At the r²SCAN molecular dynamics level, the recoil ejection of Si(CH3)3 from the surface of α-cristobalite SiO2(101), 2.4 nm⁻² OSiMe3 + 2.4 nm⁻² OH (whole Si(CH3)3 group kicked along the outward surface normal, 1 Si–O bond to the surface, group's Si atom 2.25 Å below the topmost atom, 1.63 nm² cell, 0 K) (remark: not checked against measurements) shows an est. post-escape outward K.E. of Si(CH3)3 (recoil energy 9.128 eV) of 1.06 eV.